Calculated properties

Formula, Case, Theory, Remark, Result
bare (110)-oriented molybdenum surface, "surface Mo atom (bonded to 10 Mo, and to 2 F of the adsorbate; level with the adsorbate-free surface's top heavy atom; one of 2 alike) beside reacted SF4 (split into S (on Mo) and 4 × F (on Mo)), adsorption density 0.89 nm⁻²", r2SCAN ΔSCF on r2SCAN+rVV10 geometries, "its lab check passed, but had no case like this; other products may be lower", BE(Mo 3d5/2) relative to the Fermi edge with single-line experimental calibration 227.92 eV; Mo 3d5/2 core-level shift with respect to the substrate line 0.03 eV; initial-state contribution to the Mo 3d5/2 core-level shift relative to the substrate peak 0.24 eV; final-state (screening) contribution to the Mo 3d5/2 binding energy shift from the substrate line -0.21 eV
gas-phase ligand exchange Rh(hfac)(CO)2 + SiH2Cl2 → RhH(CO)2 + SiHCl2OC(CF3)(CHC(CF3)(O)), hfac: hexafluoroacetylacetonate, r2SCAN-D4//ωB97X-D3(BJ), not checked against measurements, ΔH of reaction at 298 K 120.2 kJ mol⁻¹
bare rutile-phase TiO₂(110) slab, "ligand transfer O* + COF2 → O-COF* + F*, which hands F to a top Ti atom (originally bonded to 5 O), surface area of 1.15 nm² per cell", HSE06-D3(BJ)//r2SCAN+rVV10, not checked against measurements; sensitive to the slab's thickness, adsorption energy before reaction (negative if bound) -1.22 eV; reaction energy ΔE_r from the isolated reactants to the product -2.37 eV
GaP (gallium phosphide), "interstitial gold atom, in the energetically most favorable arrangement on its migration route", DFT (r2SCAN), a rival form or path lies close; not checked against measurements, "lowest principal value of the elastic dipole tensor for q = -1, E_F = E_VBM (positive = expansive) 9.8 eV; second-largest principal value of the elastic dipole tensor P_ij at q = -1 with the Fermi level at the valence band edge (positive sign for expansion) 10.7 eV; most positive principal value of the elastic dipole tensor for charge state -1, Fermi level pinned at the VBM (positive for an expansive defect) 17.7 eV"
clean Ge(100)-p(2×2) with buckled dimers, "O atom (in C5O5W; bonded to C; 5.1 Å above the adsorbate-free surface's top heavy atom) of reacted W(CO)6 (split into C5O5W (on Ge) and CO (on Ge)), adsorption density 0.78 nm⁻²", r2SCAN ΔSCF on r2SCAN+rVV10 geometries, "its lab check passed, but had no case like this; other products may be lower; less sure, as electrons probably drifted into a level that the hole pulls down", "O 1s binding energy (referenced to the vacuum level of the adsorbate-free surface, calibrated to one measured line) 537.19 eV"
the gas-phase protolysis InH2(CH3) + H2 → InH3 + CH4, -, transition-state theory with Eckart tunneling on CCSD(T)//ωB97X-D3(BJ), "the same calculation in ωB97M-V missed its lab check on rates; its basis overbinds saddles with such heavy atoms, so the barrier is probably too low", log10(k_∞/cm³ molecule⁻¹ s⁻¹) at 100 °C -32.0; log10(k_∞/cm³ molecule⁻¹ s⁻¹) at 200 °C -28.1; log10(k_∞/cm³ molecule⁻¹ s⁻¹) at 300 °C -25.4; log10(k_∞/cm³ molecule⁻¹ s⁻¹) at 400 °C -23.4
one F atom on suspended graphene with a hexavacancy whose 6 rim carbons are each passivated by one H, -, r2SCAN+rVV10, "r2SCAN+rVV10 missed the one such barrier measured; the top is no saddle, but the path's highest minimum", "energy at the highest point of the path through the sheet, relative to an adatom on the pristine sheet -1.24 eV"
interstitial-type In defect near the boundary of non-crystalline HfO₂ on non-crystalline In₃GaZn₂O₈, "2.3 Å into the amorphous In3GaZn2O8 from interface 1, bonded to 5 O at charge +3, bonded to 1 In + 4 O at charge +1", hybrid DFT (HSE06), one site in one model; one charge is only metastable; the glass itself may hold the carrier; includes a wider rearrangement of the stack; this method missed its lab check, (+3/+1) charge transition level above the VBM of amorphous In₃GaZn₂O₈ 2.33 eV; trap level (+3/+1) below E_C of a-In₃GaZn₂O₈ -0.07 eV; (+3/+1) charge transition level above the VBM of amorphous HfO₂ 2.66 eV; trap level (+3/+1) below E_C of a-HfO₂ 2.90 eV